Simulation summary

## Ge on Si's site near the interface of SiO2 on Si0.75Ge0.25(110) strained to Si, 1.1 Å into the amorphous SiO2 from interface 1, at a site bonded to 4 O
TASK results
remark: one site in one model; shallow levels aren't counted
thermodynamically stable charge state for all Fermi levels in the Si$_{0.75}$Ge$_{0.25}$ gap: 0.00 e